{"formula": "CsLiHgF6", "sg": "P312", "case": "neutral H interstitial, 27-atom cell", "xc": "optB88-vdW", "remark": "doubtful: the cells may differ in a second way, such as a distortion that only some of them made, so their differences needn't come from the stated change", "mean density of states in a window of roughly ±0.4 eV centred on EF [states/eV per atom]": 0.402}